the (11-23) ErAl3Ge3 surface (R-3) was studied in r2SCAN meta-GGA, where its γ_surf equals 0.73 J/m2.